Computed values

PET-OMAD-S (machine-learned potential) predicts that Mg6IrRh2 in P-3m1 has a C44 of 35.45 GPa, a Hill-averaged Poisson ratio of 0.287, a longitudinal acoustic velocity (polycrystalline average) of 4.739 km/s, a v_t (polycrystal) of 2.590 km/s and a Debye temperature Θ_D from the average sound velocity of 338.1 K.
PET-OMAD-S (machine-learned potential) gives AgCuHgSiSe4 in I-4 a C44 of 26.09 GPa, a Hill-averaged Poisson ratio of 0.355, a longitudinal acoustic velocity (polycrystalline average) of 3.717 km/s, a v_t (polycrystal) of 1.763 km/s and a Debye temperature Θ_D from the average sound velocity of 206.2 K.
PET-MAD-S 1.6 (machine-learned potential) predicts that Ti3ZnN2 in P6_3/mmc has a C44 of 97.31 GPa, a Hill-averaged Poisson ratio of 0.250, a longitudinal acoustic velocity (polycrystalline average) of 7.190 km/s, a v_t (polycrystal) of 4.154 km/s and a Debye temperature Θ_D from the average sound velocity of 604.8 K.
PET-OMAD-S+D3(BJ) (machine-learned potential) gives Ca2CuO2I in R-3m a C44 of 21.71 GPa, a Hill-averaged Poisson ratio of 0.299, a longitudinal acoustic velocity (polycrystalline average) of 4.718 km/s, a v_t (polycrystal) of 2.526 km/s and a Debye temperature Θ_D from the average sound velocity of 313.2 K.
MACE-MPA-0 (machine-learned potential) predicts that Na3Au2Br in P4/mmm has a C44 of 8.45 GPa, a Hill-averaged Poisson ratio of 0.290, a longitudinal acoustic velocity (polycrystalline average) of 2.449 km/s, a v_t (polycrystal) of 1.332 km/s and a Debye temperature Θ_D from the average sound velocity of 154.6 K.
PET-OMAD-S (machine-learned potential) gives Ga4Al2BP7 in R3m a C44 of 41.82 GPa, a Hill-averaged Poisson ratio of 0.270, an empirical Vickers hardness estimate of 7.043 GPa, a longitudinal acoustic velocity (polycrystalline average) of 6.493 km/s, a v_t (polycrystal) of 3.644 km/s and a Debye temperature Θ_D from the average sound velocity of 453.1 K.
PET-MAD-S 1.6 (machine-learned potential) predicts that Ga2AlN2As in P3m1 has a C44 of 59.96 GPa, a Hill-averaged Poisson ratio of 0.306, a longitudinal acoustic velocity (polycrystalline average) of 6.330 km/s, a v_t (polycrystal) of 3.347 km/s and a Debye temperature Θ_D from the average sound velocity of 459.7 K.
PBEsol predicts that BaNiZnCl6 in P312 has a C44 of 17.92 GPa, a maximum local spin moment of 1.457 μ_B, a Hill-averaged Poisson ratio of 0.340, a longitudinal acoustic velocity (polycrystalline average) of 4.059 km/s, a v_t (polycrystal) of 1.997 km/s and a Debye temperature Θ_D from the average sound velocity of 228.2 K.
PBEsol predicts that In4P2AsSb in P3m1 has a C44 of 20.81 GPa, a Hill-averaged Poisson ratio of 0.308, an empirical Vickers hardness estimate of 3.681 GPa, a longitudinal acoustic velocity (polycrystalline average) of 4.086 km/s, a v_t (polycrystal) of 2.150 km/s and a Debye temperature Θ_D from the average sound velocity of 235.0 K.
PET-MAD-S 1.6 (machine-learned potential) gives PbCdSTe in R3m a C44 of 11.80 GPa, a Hill-averaged Poisson ratio of 0.397, a longitudinal acoustic velocity (polycrystalline average) of 2.222 km/s, a v_t (polycrystal) of 0.918 km/s and a Debye temperature Θ_D from the average sound velocity of 96.40 K.
SevenNet-l3i5 (machine-learned potential) predicts that Hf4ZrN4 in I4/m has a C44 of 94.90 GPa, a Hill-averaged Poisson ratio of 0.282, a longitudinal acoustic velocity (polycrystalline average) of 5.315 km/s, a v_t (polycrystal) of 2.928 km/s and a Debye temperature Θ_D from the average sound velocity of 412.4 K.
PET-OMAD-S (machine-learned potential) predicts that AlGa5N6 in R3 has a C44 of 88.99 GPa, a Hill-averaged Poisson ratio of 0.264, an empirical Vickers hardness estimate of 15.61 GPa, a longitudinal acoustic velocity (polycrystalline average) of 7.547 km/s, a v_t (polycrystal) of 4.271 km/s and a Debye temperature Θ_D from the average sound velocity of 631.5 K.